Calculated properties

When a B antisite on the N site (B_N) in boron nitride in F-43m, cubic (charge +1, spin 1/2, about Cs symmetry, nucleus: B with 4 N at 1.55 to 1.59 Å, 3.85 Å from the atom with the most spin) is calculated with HSE06 (remark: the ground state is unsure; in a test radical the isotropic part was over 25% off the all-electron value), the ¹¹B Fermi contact term A_iso is 8.03 MHz and the A_dip(¹¹B) (A∥ = A_iso + 2A_dip) is 2.08 MHz.